According to HSE06 hybrid DFT, interstitial O atom in the vicinity of the a-HfO2/a-In2O3 interface (z = 5.0 Å into a-In2O3 (z = 0 at interface 2), bonding neighbors: q = +2, 2 In + 1 O, and q = -2, 3 In) (remark: one site in one model) has a spin-only total magnetic moment of the supercell, charge state -1 of 1 μ_B, a shortest interatomic distance from the O atom to a bonded neighbour, In, charge state -1 of 2.120 Å, a q_IAO(O), charge state -1 of -0.83 e and a max. Hirshfeld spin per atom (O, q = -1) of 0.69 μ_B.
According to HSE06 hybrid DFT, a Si vacancy near the interface of SiO2 on relaxed Si0.75Ge0.25(001) (1.2 Å into the Si0.75Ge0.25 from interface 1, at a site bonded to 1 Ge + 1 O + 2 Si) (remark: one site in one model; its rebonding leaves an atom further out short of a bond) has a spin-only total magnetic moment of the supercell, charge state -1 of 1 μ_B, a shortest Si-Ge internuclear distance across the vacancy with the defect in charge state -1 of 2.60 Å and a max. Hirshfeld spin per atom (Si, q = -1) of 0.47 μ_B.
According to HSE06 hybrid DFT, an O vacancy with added H and F near the interface of orthorhombic Hf0.5Zr0.5O2(100) on amorphous SiO2 (within orthorhombic-phase Hf0.5Zr0.5O2 at a distance of 0.3 Å from interface 1) (remark: one site in one model) has a spin-only total magnetic moment of the supercell, charge state -1 of 1 μ_B and a max. Hirshfeld spin per atom (Zr, q = -1) of 0.56 μ_B.
According to HSE06 hybrid DFT, vacant N site near the junction of Si2N2O with the (001) surface of Si (interface 1, depth 4.3 Å into a-Si2N2O, 3 silicon neighbors) (remark: one site in one model) has a spin-only total magnetic moment of the supercell, charge state +1 of 0.00 μ_B and a shortest Si-Si distance across the vacancy in charge state +1 of 2.35 Å.
According to HSE06+D3(BJ), an O vacancy near the interface of amorphous SiO2 on monolayer MoS2 (7.5 Å into the amorphous SiO2 from interface 1, at a site bonded to 2 Si) (remark: one site in one model) has a spin-only total magnetic moment of the supercell, charge state +1 of 1 μ_B, a shortest Si-Si distance across the vacancy in charge state +1 of 3.87 Å and a max. Hirshfeld spin per atom (Si, q = +1) of 0.64 μ_B.
According to HSE06 hybrid DFT, carbon at an interstitial site near the interface of nitrided SiO2 with the polar basal faces of 4H-SiC (5.5 Å into the amorphous SiO2 from interface 1, the Si face, (0001), of 4H-SiC against nitrided SiO2, bonded to 1 O + 1 Si at charge +2, bonded to 1 O + 2 Si at charge -1) (remark: one site in one model; the defect moves or rebonds away from this site) has a spin-only total magnetic moment of the supercell, charge state -1 of 1 μ_B, a shortest interatomic distance from the C atom to a bonded neighbour, O, charge state -1 of 1.345 Å, a q_IAO(C), charge state -1 of -0.46 e and a max. Hirshfeld spin per atom (C, q = -1) of 0.51 μ_B.
According to HSE06 hybrid DFT, V_As + H near the Al2O3/In0.5Ga0.5As(001) interface with cation termination (In0.5Ga0.5As side, 2.0 Å from interface 1, i.e. the upper (001) face of In0.5Ga0.5As with cation termination meeting Al2O3) (remark: one site in one model) has a spin-only total magnetic moment of the supercell, charge state 0 of 0.00 μ_B, a shortest interatomic distance from the H atom to a bonded neighbour, In, charge state 0 of 1.761 Å and a q_IAO(H), charge state 0 of -0.16 e.
According to HSE06 hybrid DFT, vacant N site near the junction of Si3N4 with the (111) surface of Si (interface 1, depth 2.4 Å into a-Si3N4, 3 silicon neighbors) (remark: one site in one model; the defect moves or rebonds away from this site) has a spin-only total magnetic moment of the supercell, charge state -1 of 0.00 μ_B and a shortest Si-Si distance across the vacancy in charge state -1 of 2.59 Å.